DFT results

[MACE-MPA-0 (machine-learned potential)] EuPbTi2O6 (I-42m) (remark: without LO-TO splitting): highest-frequency Γ mode without LO–TO splitting = 732 cm⁻¹
[r2SCAN meta-GGA] CuCd (Pm3̄m, no. 221) (remark: without LO-TO splitting): highest-frequency Γ mode without LO–TO splitting = 163 cm⁻¹
[r2SCAN meta-GGA] TiMo (Cmmm, no. 65), uniaxial strain ε = +3% along [001] (remark: without LO-TO splitting): highest-frequency Γ mode without LO–TO splitting = 233 cm⁻¹
[PBE+D3(BJ)] romarchite (SnO) (remark: without LO-TO splitting): highest-frequency Γ mode without LO–TO splitting = 450 cm⁻¹
[RPBE] HgMg2Se3 (P-3m1), on the lattice of PbMg2Se3 (remark: without LO-TO splitting): highest-frequency Γ mode without LO–TO splitting = 278 cm⁻¹
[PET-OMAD-S (machine-learned potential)] C15 LaAl₂, at a pressure of 4.5 GPa (remark: without LO-TO splitting): highest-frequency Γ mode without LO–TO splitting = 349 cm⁻¹
[PET-OMat-S (machine-learned potential)] L12 NbCo₃ (Pm3̄m, no. 221) (remark: without LO-TO splitting): highest-frequency Γ mode without LO–TO splitting = 245 cm⁻¹
[DFT-LDA] LiBSe₂ (P3m1, no. 156) (remark: without LO-TO splitting): highest-frequency Γ mode without LO–TO splitting = 791 cm⁻¹
[PET-OMAD-S (machine-learned potential)] Ti₂MoIr (Fm3̄m, no. 225) (remark: without LO-TO splitting): highest-frequency Γ mode without LO–TO splitting = 262 cm⁻¹
[DFT (PBE)] Y₂S₂Te (I4₁md, no. 109) (remark: without LO-TO splitting): highest-frequency Γ mode without LO–TO splitting = 314 cm⁻¹
[DFT (PBE)] beta-SrCN2 (R-3m) (remark: without LO-TO splitting): highest-frequency Γ mode without LO–TO splitting = 2022 cm⁻¹
[vdW-DF] VSnS₄ (P3̄m1, no. 164) (remark: without LO-TO splitting): highest-frequency Γ mode without LO–TO splitting = 354 cm⁻¹